Computed values

Within DFT (r2SCAN), a pair of substitutional Al and P atoms on the Mo sublattice of Mo in No. 229 (108-site supercell, 3.23 Å apart, on lattice sites 3.15 Å apart, sharing 4 host neighbours) is found to have a relaxation volume difference ΔΩ_rel (pair minus sum of isolated defects) of 0.2 Å^3, a maximum displacement d_max of the host atoms of 0.05 Å, a partial charge on aluminum from Bader analysis of 1.04 e, a closest Al-Mo contact of 2.74 Å, an offset Δr(Al) from the lattice site of 0.06 Å and a partial charge on phosphorus from Bader analysis of -1.02 e.